Calculated properties

formula & system & functional & remark & short lattice constant of the pseudocubic cell [angstrom] & bpc (apc ≤ bpc ≤ cpc) [angstrom] & longest pseudocubic axis [angstrom] \\
\hline
HfO₂ (polar orthorhombic Pca2₁) doped with Be on 3.12% of the cation sublattice and charge-balanced by vacancies on 1.56% of O sites & in-plane lattice fixed to the polar phase's (001) plane at 0% biaxial strain, most stable orientation of this phase, one Hf₃₁BeO₆₃ special quasirandom structure & r2SCAN+rVV10 & not checked against measurements & 5.032 & 5.033 & 5.232 \\
antipolar Pbca polymorph of Hf₀.₅Zr₀.₅O₂ containing 12.5% yttrium in its cation sublattice and 6.25% fluorine in its anion sublattice & fully relaxed Hf₁₄Zr₁₄Y₄O₆₀F₄ supercell, one special quasi-random structure & PBEsol & not checked against measurements & 5.050 & 5.112 & 5.260 \\